Simulation summary

According to HSE06 ΔSCF on r2SCAN geometries, a Ga atom (neighbours O at 1.83, 1.89 and 1.90 Å; H at 1.55 Å; nearest metal Zn at 3.06 Å; 1.55 Å from the defect) at interstitial H (charge -1; as H on metal; nearest metals Ga at 1.6 Å, In at 2.9 Å, Zn at 2.9 Å, In at 3.1 Å and Zn at 3.1 Å) in a-InGaZnO4 (low density, 4.75 g/cc) (remark: not checked against measurements; a learned potential made the glass; the structure isn't a minimum in HSE06; usually not the lowest form at this charge; includes a lasting rearrangement of the glass; without the cell's charged background, about 0.2 eV higher per unit of positive charge) has a Ga 2p core-level shift (CLS) from the mean Ga binding energy in the pristine film of -0.26 eV.